Simulation summary

KCaRh4As4 (Cmmm) was studied in DFT (r2SCAN), where its share of sunlight that a flat surface absorbs equals 52 %, its plasmonic quality −ε1/ε2 at 633 nm equals 0.00, its reflectance at 633 nm equals 42 %, its transmittance of daylight through a film 10 nm thick equals 30 %, its contrast of the reflectance between polarisations at 633 nm equals 1 points and its ratio of the second-greatest to the greatest of the three principal plasma energies equals 0.87.
Within DFT (r2SCAN), orthorhombic CaMg2Ag (Pnma) is found to have a share of sunlight that a flat surface absorbs of 20 %, a plasmonic quality −ε1/ε2 at 350 nm of 1.69, a reflectance at 350 nm of 66 %, a transmittance of daylight through a film 10 nm thick of 36 %, a contrast of the reflectance between polarisations at 350 nm of 8 points and a ratio of the second-greatest to the greatest of the three principal plasma energies of 0.88.
cubic BiPtSe (P213) was studied in DFT (r2SCAN), where its share of sunlight that a flat surface absorbs equals 48 % and its transmittance of daylight through a film 200 nm thick equals 0.0 %.
tetragonal YIrP (I41md) was studied in DFT (r2SCAN), where its share of sunlight that a flat surface absorbs equals 48 %, its plasmonic quality −ε1/ε2 at 633 nm equals 0.00, its reflectance at 633 nm equals 48 %, its transmittance of daylight through a film 10 nm thick equals 29 % and its contrast of the reflectance between polarisations at 633 nm equals 13 points.